PBEsol gives CaGdSeS (P4mm) (remark: not the ground state) an average volume per atom of 22.9 A^3/atom.
PET-OMAD-S (machine-learned potential) predicts that Cu2GeS3 (Imm2) has an average volume per atom of 17.9 A^3/atom.
PBEsol gives intermetallic NbCo6Ti5 (Cmmm) (pressurized to 8 GPa) an average volume per atom of 12.4 A^3/atom.
rVV10 predicts that C6FI2N3O6 (C2) has an average volume per atom of 15.9 A^3/atom.